With one-shot HSE06 on r²SCAN+rVV10 orbitals and geometries, we obtain for a free-standing (010) slab of antipolar orthorhombic (Pbca) Hf0.5Zr0.5O2 with 6 cation layers (indexed on a 10.0 × 5.2 × 5.1 Å cell, Hf and Zr in alternate planes, bare) (remark: not checked against measurements; it may have no barrier to the lower form; only metastable) a surface energy γ (mean of both faces) of 1.66 J m⁻² and a relative energy with the bulk monoclinic (P21/c) phase set to zero of 492.8 meV per cation.